{"compound": "wurtzite AlN", "space_group": "P63mc", "system": "Ni on Al's site, charge -2, spin 1/2, about Cs symmetry, nucleus: Al with 4 N at 1.82 to 1.91 Å, 3.17 Å from the atom with the most spin", "method": "HSE06", "remark": "the isotropic part lacks core polarization", "isotropic ²⁷Al hyperfine coupling a [MHz]": 2.12, "axial ²⁷Al hyperfine coupling b (A∥ = a + 2b) [MHz]": 0.60}